Simulation summary

According to r2SCAN meta-GGA, Ca substituting for La (6-fold site) in La3Al2 (P4/mbm) (1 in 18) has an energy of substitution of 0.39 eV.

At the HSE06 hybrid DFT level, Nb substituting for In in Ti2InN MAX phase (1 out of 8) shows an energy of substitution of 0.61 eV.

According to PET-OMat-S (machine-learned potential), P substituting for Sb in BaMg2SbBi (P3m1, #156) (1 out of 9) has an energy of substitution of -0.14 eV.

According to r2SCAN+SOC, Zr substituting for La in La2Au4ZnGa3 (C222, #21) (1 out of 6) (remark: doubtful: it includes the strain energy of another functional's geometry) has an energy of substitution of 2.13 eV.

According to PET-OMat-S (machine-learned potential), Pt substituting for Cu (site 3 of 4) in Mg3Cu8Zn (Cm, #8) (1 out of 24) has an energy of substitution of -1.06 eV.

At the HSE06 hybrid DFT level, vanadium substituting for Fe (8-fold site) in Fe5Si3 (P6_3/mcm, #193) (1 out of 20) (remark: doubtful: it includes the strain energy of another functional's geometry) shows an energy of substitution of -0.14 eV.

At the GGA-PBEsol level, Co substituting for Mg in antifluorite Mg2Ge (Fm-3m) (1 in 32) shows an energy of substitution of 2.03 eV.

According to r2SCAN+SOC, Au substituting for Pd (next to 3 Ca and 6 In) in CaPdIn (P31m, #157) (1 out of 9) (remark: doubtful: it includes the strain energy of another functional's geometry) has an energy of substitution of 0.14 eV.

At the r2SCAN+D3(BJ)-ATM level, Ge substituting for In in indium orthophosphate (I4_1/amd, #141) (1 out of 6) (remark: doubtful: it includes the strain energy of another functional's geometry) shows an energy of substitution of 3.32 eV.

At the GGA-PBEsol level, Na substituting for Sr (next to 3 Au and 4 Cu) in Sr2AuCu (P21/m) (1 in 16) shows an energy of substitution of 0.78 eV.

According to DFT-LDA, Rh substituting for Si in beta-trisilicon tetranitride (1 out of 18) (remark: doubtful: it includes the strain energy of another functional's geometry) has an energy of substitution of 7.48 eV.

According to SevenNet-0 (machine-learned potential), F substituting for O (site 3 of 4) in MgZnO2 (Cmmm, #65) (1 out of 12) has an energy of substitution of 1.04 eV.